- Sr3SSe2 in P-3m1, #164, neutral antisite Se on the S sublattice, calculated in a cell of 24 atoms: DSH calculated largest energy gap near the Fermi level 3.934 eV, calculated E_LUMO − E_HOMO 3.934 eV
- V2WMo2 in R-3m, #166, (10-11) surface, 10.8-Å-thick slab: SCAN+rVV10 calculated VBM–CBM gap 0.00 eV
- PdCo2Ta4Se12, neutral antisite Ta on the Co sublattice in a sheet, vs. pure elements, 38 atoms/cell: r2SCAN (remark: doubtful: it includes the strain energy of another functional's geometry) E_f 0.06 eV
- ZrCoZnIn in F-43m, neutral In vacancy, 32-atom cell, from the pure elements: SOGGA (remark: doubtful: it includes the strain energy of another functional's geometry) E_f 1.48 eV